- intermetallic Ba<sub>2</sub>Pd<sub>5</sub>Au<sub>12</sub> (R-3m, No. 166): DFT (r2SCAN) resistivity times mean free path along worst axis 26.7 ×10⁻¹⁶ Ω m²
- Tl<sub>2</sub>TcF<sub>6</sub> (thallium technetium fluoride) (P-3m1, No. 164): DFT (r2SCAN) mean Bader charge (Tl) 0.92 e, mean Bader charge (Tc) 2.39 e, mean Bader charge (F) -0.71 e
- Fr<sub>2</sub>CuO<sub>2</sub> (francium copper oxide) (I4/mmm, No. 139): r2SCAN+rVV10 electrons per atom (filled shells, Cu 3d) 9.3, band centre from the Fermi level (filled shells, Cu 3d) -2.91 eV, electrons per atom (filled shells, O 2p) 5.2, band centre from the Fermi level (filled shells, O 2p) -2.52 eV
- Sr<sub>2</sub>CuAu<sub>4</sub>Si<sub>3</sub> (strontium copper gold silicide) (P-4m2, No. 115): DFT (r2SCAN) mean Bader basin volume (Sr) 17.8 Å³, mean Bader basin volume (Cu) 14.3 Å³, mean Bader basin volume (Au) 24.8 Å³, mean Bader basin volume (Si) 16.4 Å³
- intermetallic Sc<sub>4</sub>RhPt<sub>5</sub> (C2/m, No. 12): DFT (r2SCAN) bulk modulus 167 GPa
- In<sub>2</sub>Pu<sub>2</sub>Br<sub>7</sub> (indium plutonium bromide) (Cmmm, No. 65): r2SCAN+rVV10 sizes of spin moments (with spin-orbit coupling, Pu) 5.05 μB, net spin moment (with spin-orbit coupling) 10.73 μB per formula unit
- Sc<sub>2</sub>MgCu<sub>2</sub>Au<sub>2</sub>Al (P-4m2, No. 115): DFT (r2SCAN) colour CIELAB (L*) 75, colour CIELAB (a*) 7, colour CIELAB (b*) 14, colour CIELAB (C*) 16
- intermetallic Sc<sub>2</sub>FeCu (P4/mmm, No. 123): DFT (r2SCAN) unscreened plasma energy of free electrons 5.31 eV, least unscreened plasma energy over polarisations 4.91 eV, lowest plasmon 13.24 eV, plasmonic quality −ε1/ε2 at 633 nm 0.15, sunlight absorbed by an opaque piece 43 %, daylight through a 10 nm film 37 %